Compound; Space group; System; Method; Remark; Result
amorphous InGaZnO4; -; Zn atom (bonded to 4 O at 1.95 to 2.10 Å), defect-free, quenched sample 2; r²SCAN; "such values missed their lab check; a learned potential made the glass"; "⁶⁷Zn C_Q 20.0 MHz; asymmetry parameter η of the electric field gradient tensor 0.48"
hydroxylated monoclinic ZrO2(001) surface with a bridging OH density of 7.5 nm⁻²; -; reaction O-H* + ZrCp(NMe2)3 → O-Zr(C5H5)(NMe2)2* + HNMe2 (first ligand exchange), lateral cell area of 1.07 nm²; ωB97M-V//r2SCAN+rVV10; r2SCAN+rVV10 missed its lab check on barriers; "energy barrier measured from the adsorbed state 0.20 eV; energy of the transition state above the separated reactants -1.34 eV; Ea,rev (from adsorbed products) 0.32 eV"
a-Si3N4 (NH2 areal density = 4.3 nm⁻², NH areal density = 4.3 nm⁻²); -; etch step (*N)3SiF + HF(g) + H2O(g) → (*N)2SiF2 + *NH + H2O(g) (HF breaking the Si-N back bond, with H2O as the proton's relay), cleavage of the 1.74 Å bond of the Si initially coordinated by F at 1.61 Å and N at 1.74, 1.74 and 1.75 Å, cell area 1.16 nm²; r2SCAN+rVV10; "its edge-sharing tetrahedra may be unusually reactive; one patch of a glass that a learned potential made; one site of one small amorphous model; the surface is metastable, as it has a lower form"; "highest occupied eigenvalue of the reacted slab, referenced to the vacuum level, with no gas-phase products present -4.90 eV; E_LUMO of the reacted slab (E_vac = 0, any gas product removed) -0.88 eV; outward surface dipole change per cell from before to after the step, with any gas-phase product removed -0.14 e Å"
monoclinic hafnium oxide; -; C incorporated on the O sublattice (C_O), Wyckoff position 4e, coordinated by 3 Hf and 1 O at an average distance of 2.19 Å; HSE06; the host's gap may be too narrow; "trap level Et − Ev (4+/3+) 2.38 eV; trap depth Ec − Et (4+/3+) 3.30 eV; trap level Et − Ev (+/-) 3.20 eV; trap depth Ec − Et (+/-) 2.49 eV; trap level Et − Ev (-/2-) 3.64 eV; trap depth Ec − Et (-/2-) 2.05 eV"
hexagonal Pd2Si (palladium silicide); P-62m; migration of the O interstitial, H2O/H2 atmosphere with 1 bar of each gas, along the fastest direction [001], extrapolated from the dilute regime assuming no compound forms; r2SCAN+rVV10 + harmonic transition-state theory on rescaled r2SCAN geometries and vibrations; "not checked against measurements; one saddle of the network is mostly a move of host atoms, with an assumed prefactor; reaching this path from the most stable site may cost more"; "log10 P (permeability in atoms/m/s, T = 100 °C) -17.1; log10 P (permeability in atoms/m/s, T = 400 °C) -0.3; log10 P (permeability in atoms/m/s, T = 800 °C) 7.7"
Rh substituting for Al at the coincidence interface of RhAl(110) with O-terminated α-quartz SiO2(0001); -; substituting on the most open Al site, one antisite atom per 1.25 nm², matched at 10:6 surface cells, rotated by 0°, SiO2 strained by 0.9% and -1.1%; r²SCAN; "not checked against measurements; an idealized interface, with no sites tried inside the SiO2; the partner has distorted"; solute binding energy relative to a substitutional site in bulk RhAl, negative if bound 0.67 eV
pristine W(110); -; "tetrakis(dimethylamido)hafnium adsorbed on a full inhibitor layer of benzotriazole (bound by benzotriazole → C6H5N3*; 2.0 per nm²), 1.48 nm² slab cell, gas phase at 10 Pa"; transition-state theory on rev-vdW-DF2//r2SCAN+rVV10; "not checked against measurements; with estimated vibrations"; lg θeq for molecular adsorption at 250 °C, with no reactions considered -7.0
the gas-phase dissociation Si(OMe)3(OPh) → Si(OMe)3 + OPh; -; -; r2SCAN-D4//ωB97X-D3(BJ); not checked against measurements; bond dissociation energy at 0 K 4.25 eV
Si (silicon); -; F-Au pair (F_i–Au_Si), charge -1, spin 1/2, about Cs symmetry, nucleus: Si with 4 Si at 2.34 to 2.37 Å, 5.93 Å from the atom with the most spin, mean of 2 alike; HSE06; "sensitive to the k-mesh; the isotropic part lacks core polarization"; "²⁹Si principal hyperfine coupling constant (smallest in magnitude) -23.8 MHz; ²⁹Si principal hyperfine coupling constant (intermediate in magnitude) -24.6 MHz; silicon-29 hyperfine interaction along the principal axis of strongest coupling -33.7 MHz"
reaction Ir(MeCp)(chd)* + O* → Ir(MeCp)* + cyclo[CH(O)CHCH2CH2CHCH]* on Ir(111) precovered with 7.4 O per nm²; -; 1.61 nm² cell, chd: 1,3-cyclohexadiene; RPBE//rev-vdW-DF2; "an adsorbed state may be short-lived; the path may rise further; only an estimate, as no saddle converged"; activation barrier from reactants adsorbed at infinite separation 1.72 eV
fluorinated α-Al2O3(0001), with 15.3 F per nm²; -; ligand transfer F* + Al(CH3)3 → CH3* + AlF(CH3)2, which hands CH3 to a top Al atom (originally bonded to 3 O and 3 F), 1.37 nm² cell; r2SCAN+rVV10; "this method missed its lab check on barriers; a surface atom is also pulled from its site"; "energy barrier from the adsorbed state 1.42 eV; ΔETS (relative to the separated reactants) 1.01 eV; reverse activation barrier relative to the adsorbed products 0.67 eV"
anatase TiO2; I41/amd; interstitial C, with the pure elements as reservoirs; r2SCAN with HSE06 band edges; "a lower state may be missing; not checked against measurements"; "defect formation energy at mid-gap -1.67 eV; energetically most favorable charge state, Fermi level halfway between VBM and CBM 4 e"